According to DFT-PBEsol, Hf3Mo2Pd (010) (Cmmm, #65) (slab thickness = 13.7 Å) has a surface energy of 2.65 J/m².
According to DFT-PBEsol, Mg2ZnO3 (010) (Ama2, #40) (slab thickness = 4.0 Å) has an electron affinity of 3.38 eV.
According to DFT (r2SCAN), FeCoSi (P-62m, #189) has an elastic constant C13 of 164.5 GPa, an elastic constant C33 of 262.6 GPa, an elastic constant C44 of 136.7 GPa, a largest spin moment on one atom of 2.597 μB, a Poisson's ratio (Hill average) of 0.287 and a longitudinal speed of sound in a polycrystal of 6.986 km/s.
At the hybrid DFT (HSE06) level, the (11-20) surface of Sr2PdGa3 (P-6m2) (8.7 Å film) shows a calculated band gap of 0.00 eV.
At the MACE-MPA-0 (machine-learned potential) level, a neutral La vacancy in LaZnF5 (C2/c, #15) (28-atom cell, μi = μi(pure element)) shows a formation energy of 17.66 eV.
According to optB86b-vdW, Ti4FeZn (101) (P4/mmm, #123) (slab thickness = 11.3 Å) has a work function of 3.44 eV.
According to DFT (LDA), Zr2TiN (P63/mmc) has a density of states within about 0.2 eV of the Fermi level of 0.980 states/eV per atom.
At the N12 level, MnFe (11-20) (P-6m2, #187) (slab thickness = 8.5 Å) (remark: doubtful) shows a magnetic moment of 0.53 μB per atom.
According to SG4, PtCoAl3 (P21/m, #11) has a density of states within about 0.4 eV of the Fermi level of 0.521 states/eV per atom.
At the rVV10 level, neutral interstitial Li in HfPtS2Se2 (P3m1, #156) (periodic cell with 24 atoms) shows a calculated widest gap near the Fermi level of 0.622 eV and a calculated gap between filled and empty levels of 0.000 eV.
According to PET-OMat-S (machine-learned potential), VGaO3 (010) (Cmcm, #63) (slab thickness = 6.0 Å) (remark: not the ground state) has a surface energy of 0.55 J/m².
At the MACE-MPA-0 (machine-learned potential) level, Fe4ZnGa (100) (C2/m, #12) (slab thickness = 10.5 Å) shows a surface energy of 2.25 J/m².
According to DFT-PBEsol, Y2Pt3Cu (10-10) (P63/mmc, #194) (slab thickness = 9.4 Å) has a density of states within about 0.2 eV of the Fermi level of 0.550 states/eV per atom.
According to DFT (LDA), BaPdS2 (110) (Cmcm, #63) (slab thickness = 17.0 Å) has an ionization energy of 3.64 eV.
According to SCAN0, Ba6ZrS8 (Fm-3m, #225) has a calculated widest gap near the Fermi level of 4.087 eV and a calculated gap between filled and empty levels of 4.087 eV.
According to DFT (LDA), a substitutional Sb impurity at the Cu site in Cu2SiTe4 (P-42m, #111) (site fraction 1/8) has a density of states within about 0.4 eV of the Fermi level of 0.557 states/eV per atom.